{"compound": "the reaction C2H2* → CHC* + H* on Al-terminated NiAl(100)", "method": "harmonic transition-state theory on RPBE//rev-vdW-DF2", "log10 of the forward rate constant in s⁻¹ (200 °C)": -2.1, "log10 of the forward rate constant in s⁻¹ (300 °C)": 0.6, "log10 of the forward rate constant in s⁻¹ (400 °C)": 2.5, "log10 of the backward rate constant in s⁻¹ (300 °C, per site at unit coverages)": 4.9, "log10 of the reaction probability per collision from the gas (300 °C)": 0.0}